In2SbBi (R3m, #160)
functional: MACE-MPA-0 (machine-learned potential)
lowest optical phonon at the zone centre (negative if imaginary): 32.44 cm⁻¹

Ge2Si (I-4m2, #119), +1% (001) biaxial strain
functional: DFT-r2SCAN
lowest optical phonon at the zone centre (negative if imaginary): 90.18 cm⁻¹

NbOI2 (C2, #5), uniaxial ε_[001] = -3%, ε⊥ = 0
functional: r2SCAN+rVV10
lowest optical phonon at the zone centre (negative if imaginary): 53.45 cm⁻¹

Li5BiO (F-43m, #216)
functional: MACE-MPA-0 (machine-learned potential)
lowest optical phonon at the zone centre (negative if imaginary): 72.12 cm⁻¹

trigonal Se, +2% (0001) biaxial strain
functional: DFT (LDA)
remark: doubtful: it relaxed to a cell whose proportions differ from the given one's by over 8%
lowest optical phonon at the zone centre (negative if imaginary): 131.2 cm⁻¹

Li3P (P6/mmm, #191)
functional: DFT-PBE
remark: doubtful
lowest optical phonon at the zone centre (negative if imaginary): 91.17 cm⁻¹

spinel MnIn2O4, +1.5% (001) biaxial strain
functional: DFT-r2SCAN
lowest optical phonon at the zone centre (negative if imaginary): 80.76 cm⁻¹

Ag6AlSn (Pmm2)
functional: MACE-MPA-0 (machine-learned potential)
lowest optical phonon at the zone centre (negative if imaginary): 53.66 cm⁻¹

zinc-blende AlP, -0.8% (001) biaxial strain
functional: PET-OMat-S (machine-learned potential)
lowest optical phonon at the zone centre (negative if imaginary): 431.0 cm⁻¹

TaRuN2 (P-6m2, #187)
functional: PET-OMat-S (machine-learned potential)
lowest optical phonon at the zone centre (negative if imaginary): -168.0 cm⁻¹

tetragonal BaTiO3 (P4mm), +1% uniaxial strain along [001]
functional: MACE-MPA-0 (machine-learned potential)
lowest optical phonon at the zone centre (negative if imaginary): -135.1 cm⁻¹

Y2MnCoO6 (P-6m2, #187)
functional: MACE-MPA-0 (machine-learned potential)
remark: not the ground state
lowest optical phonon at the zone centre (negative if imaginary): 60.06 cm⁻¹

Sc2GeSnO7 (Cm)
functional: rigid-ion Morse (force field)
remark: doubtful: it relaxed to a cell whose proportions differ from the given one's by over 8%
lowest optical phonon at the zone centre (negative if imaginary): -71.21 cm⁻¹

chalcopyrite LiInS2
functional: PET-OMat-S (machine-learned potential)
lowest optical phonon at the zone centre (negative if imaginary): 88.33 cm⁻¹

cubic SrTiO3, uniaxial ε_[001] = +1.5%, ε⊥ = 0
functional: DFT-PBE
lowest optical phonon at the zone centre (negative if imaginary): -199.3 cm⁻¹
mean electronic relative permittivity: 6.369
measured: unstrained SrTiO3 (Pm-3m): electronic permittivity 6.1 (from refractive index squared)

MnCoNi2B2 (Fmm2, #42)
functional: PET-OMat-S (machine-learned potential)
lowest optical phonon at the zone centre (negative if imaginary): 76.25 cm⁻¹

ordered Sc0.5Al0.5N (P3m1, #156), uniaxial ε_[11-20] = +3.6%, ε⊥ = 0
functional: DFT-PBE
lowest optical phonon at the zone centre (negative if imaginary): 204.6 cm⁻¹
mean electronic relative permittivity: 5.939

fluorite-type NiSi2, uniaxial ε_[001] = -2.4%, ε⊥ = 0
functional: DFT (LDA)
lowest optical phonon at the zone centre (negative if imaginary): 325.4 cm⁻¹

KPb2PCl2 (P-6m2, #187), P = 6 GPa
functional: PET-MAD-S 1.6 (machine-learned potential)
lowest optical phonon at the zone centre (negative if imaginary): 51.83 cm⁻¹

In2O (Pn-3m), at 2 GPa
functional: DFT-r2SCAN
lowest optical phonon at the zone centre (negative if imaginary): -85.60 cm⁻¹

KTaO3 (R-3, #148)
functional: DFT-PBEsol
lowest optical phonon at the zone centre (negative if imaginary): 94.87 cm⁻¹

Ba2HfO4 (I4/mmm, #139), -3% uniaxial strain parallel to [001]
functional: DFT-PBEsol
lowest optical phonon at the zone centre (negative if imaginary): 92.09 cm⁻¹

ordered Cd0.5Zn0.5S (P3m1, #156), -1% uniaxial strain parallel to [0001]
functional: DFT-PBEsol
lowest optical phonon at the zone centre (negative if imaginary): 48.93 cm⁻¹
mean electronic relative permittivity: 6.165
long-wavelength refractive index (mean over directions): 2.483

YScGaN3 (I4mm, #107)
functional: MACE-MPA-0 (machine-learned potential)
lowest optical phonon at the zone centre (negative if imaginary): -191.2 cm⁻¹

Cs4SnS4 (P-43m, #215)
functional: DFT (LDA)
lowest optical phonon at the zone centre (negative if imaginary): 35.26 cm⁻¹

Au2NiAg (F-43m)
functional: DFT (LDA)
lowest optical phonon at the zone centre (negative if imaginary): 124.7 cm⁻¹

WSSe (P-3m1, #164), +3% (0001) biaxial strain
functional: PBE+D3(BJ)
lowest optical phonon at the zone centre (negative if imaginary): 25.11 cm⁻¹
mean electronic relative permittivity: 12.76
long-wavelength refractive index (mean over directions): 3.572

EuGe2-type CaSi2 (P-3m1)
functional: DFT-r2SCAN
remark: doubtful: differences from other cells or methods may come from unequal k-meshes, smearings or other settings
lowest optical phonon at the zone centre (negative if imaginary): 180.3 cm⁻¹

Hf3ZrTi2N6 (P-1)
functional: DFT-PBEsol
remark: doubtful: it relaxed to a cell whose proportions differ from the given one's by over 8%
lowest optical phonon at the zone centre (negative if imaginary): 119.3 cm⁻¹

Tl2CdGeTe4 (I-42m, #121)
functional: DFT-r2SCAN
lowest optical phonon at the zone centre (negative if imaginary): 20.86 cm⁻¹

Ti3VSi2Ge2 (Pmmm, #47), P = 8 GPa
functional: DFT-r2SCAN
lowest optical phonon at the zone centre (negative if imaginary): 78.12 cm⁻¹

ordered Mg0.5Zn0.5 (P-6m2, #187)
functional: DFT (LDA)
lowest optical phonon at the zone centre (negative if imaginary): 143.7 cm⁻¹